Calculated properties

With PET-OMat-S (machine-learned potential), we obtain for cubic zinc sulfide (+3% (001) biaxial strain) a strain energy per atom of 9.703 meV atom⁻¹ and an average in-plane normal stress (+ tensile, − compressive) of 2.475 GPa. Calculations on scandium phosphide (Fm-3m) (lattice fixed to that of ScAs) with r2SCAN meta-GGA yield an average DOS within approximately ±0.2 eV of the Fermi level of 0.099 states/eV per atom. With DFT (PBEsol), we obtain for antifluorite lithium oxide (under +1.5% shear between [001] and [110]) (remark: doubtful) a κl,avg (300 K) of 19.19 W m-1 K-1 and a mean phonon thermal conductivity κph at 300 K, excluding phonon-isotope scattering of 19.75 W m-1 K-1. With SCAN, we obtain for calcium carbide (I4/mmm) (under an applied pressure of 5 GPa) an electron effective mass m* of 0.42 m_e.